With r²SCAN, we obtain for Y2HfO5 (space group Pnma) a calculated band gap of 3.70 eV.
With r²SCAN, we obtain for Sc4GeTe3 (space group C2/m) a calculated band gap of 0.00 eV.
Calculations on Na3MoO4 (space group Pmn21) with r2SCAN+U yield a calculated band gap of 1.44 eV.
Calculations on HfZrO4 (space group P21/c) with PBE0 yield a calculated band gap of 6.19 eV.